Simulation summary

| crystal | symmetry | theory | result |
|---|---|---|---|
| InZr2N MAX phase | - | r²SCAN+rVV10 | net magnetic moment 0.00 μB per atom |
| Zn8Rh4Sr | I4/mmm | r2SCAN | density 8.29 g/cm³; energy above competing phases 31 meV/atom; cohesive energy 3.12 eV/atom; states at Fermi level 0.34 per eV per atom |